PBE+D3 run on NaVSi2O6 pyroxene finished: spin moment of V = 1.44 μB
LDA run on VCo3 in P63/mmc, hexagonal finished: spin moment of V = 0.00 μB, spin moment of Co = 0.00 μB
r²SCAN with its own U and V run on Magnéli phase V5O9 in P-1, on the r2SCAN+U structure finished: spin moment of V = 1.54 μB
B3LYP run on VAu2 in Cmcm, orthorhombic finished: spin moment of V = 2.49 μB
r²SCAN+rVV10 run on LaVI5O16 in P21/c, monoclinic finished: spin moment of V = 0.70 μB
rev-vdW-DF2 run on KV4O10 in Cmcm finished: spin moment of V = 0.19 μB
PBE0 run on A15 V3Ga in Pm-3n finished: spin moment of V = 1.79 μB
revPBE+D3 run on VCl3 in R-3 finished: spin moment of V = 1.69 μB
r²SCAN+D3 run on A15 V3Sn finished: spin moment of V = 1.42 μB
r²SCAN+D3 run on full-Heusler Ni2VSn finished: spin moment of V = 1.52 μB
rVV10 run on BaV6O11 in P63/mmc, hexagonal finished: spin moment of V = 1.30 μB
HSE06+D3 run on AlV4S8 in F-43m, cubic finished: spin moment of V = 1.61 μB
HSE06 run on C15 ZrV2 finished: spin moment of V = 1.82 μB
r²SCAN+rVV10 run on α-VIr in Cmmm, orthorhombic finished: spin moment of V = 0.00 μB
BEEF-vdW run on V5Si3 in I4/mcm finished: spin moment of V = 0.00 μB
SCAN run on A15 V3Ge in Pm-3n, cubic finished: spin moment of V = 0.13 μB
rev-vdW-DF2 run on V2CAs in P63/mmc finished: spin moment of V = 0.00 μB